Simulation summary

Within r²SCAN with HSE06 band edges, a Co interstitial defect in Pb2ZrTiO6 in R3m (remark: further charges may be stable) is found to have an E_ZPL (electron capture, initial charge +3) of 2.43 eV, an E_rel (e⁻ capture at q = +3) of 0.75 eV, a mean phonon energy Eph for capture of an electron by the +3 charge state of 64 meV, a S (Huang–Rhys, lower bound) for e⁻ capture at q = +3 of 11.6, a classical nonradiative multiphonon (NMP) barrier for electron capture in charge state +3 of 0.95 eV and an emission peak energy for radiative electron capture in charge state +3 of 1.68 eV. Within r²SCAN with HSE06 band edges, a W-on-Zr antisite defect in orthorhombic Zr2WO4(PO4)2 is found to have a zero-phonon transition energy for hole capture by the q = +1 defect of 2.78 eV, a Franck-Condon shift dFC for capture of a hole by a center of charge +1 of 0.94 eV, an average vibrational quantum for hole capture by a center of charge +1 of 108 meV, a lower bound on the Huang–Rhys factor S for hole capture in charge state +1 of 8.7, a classical barrier for nonradiative hole capture in charge state +1 of 0.90 eV and an emission peak energy for radiative hole capture in charge state +1 of 1.84 eV. As on Al's site in Al4Sb3As in P-43m was studied in DD-RSH-CAM, where its E_ZPL (electron capture, initial charge +1) equals 0.77 eV, its E_rel (e⁻ capture at q = +1) equals 0.12 eV, its mean phonon energy Eph for capture of an electron by the +1 charge state equals 27 meV, its emission peak energy for radiative electron capture in charge state +1 equals 0.64 eV and its 300 K emission peak width (FWHM) for capture of a CBM electron by the +1 charge state equals 0.20 eV. A Bi interstitial in BiInS3 in P21/m was studied in r²SCAN+rVV10 with HSE06 band edges (remark: further charges may be stable), where its zero-phonon transition energy for hole capture by the q = +1 defect equals 1.28 eV, its Franck-Condon shift dFC for capture of a hole by a center of charge +1 equals 0.26 eV, its average vibrational quantum for hole capture by a center of charge +1 equals 26 meV, its emission peak energy for radiative hole capture in charge state +1 equals 1.02 eV and its spectral width of the emission at room temperature (h⁺ capture, initial q = +1) equals 0.28 eV.